DFT results

1. peroxide-type STH defect (q = +2) in a-InGaZnO4 (low density, 5.24 g cm⁻³), located within a few Å of an O atom contributing to the VBM, whose bonds were originally 1.88 Å to Ga, 1.90 Å to Zn and 2.06 Å to In: DD-PBE0 (remark: a learned potential made the glass; not checked against measurements, and a related check on crystals missed; one site in one model) (2+/0) CTL below the CBM 2.11 eV, (2+/0) CTL above the VBM 1.49 eV